{"formula": "gas-phase dissociative ionization e⁻ + Ni(CO)(CNMe) → Ni(CO) + CNMe⁺ + 2 e⁻", "case": "CNMe: methyl isocyanide", "xc": "ωB97M-V//ωB97X-D3(BJ)", "remark": "not checked against measurements", "thermochemical onset at 0 K [eV]": 13.33}